compound, symmetry, case, method, result
In₂Al₃AsSb₄, "Imm2, orthorhombic", lattice fixed to that of Ga₂Al₃AsSb₄, DFT (PBE), ⟨d_NN⟩ 2.617 angstrom; average nearest-neighbor distance at the 4-coordinate In site 2.731 angstrom
In₄Te₂SeS, "P3m1, trigonal", +4.5% shear deformation between [0001] and [1-100], PBE+D3(BJ), ⟨d_NN⟩ 2.726 angstrom; shortest center-to-vertex distance in the S coordination polyhedron 2.605 angstrom; maximum first-shell S–neighbour separation r_max 2.610 angstrom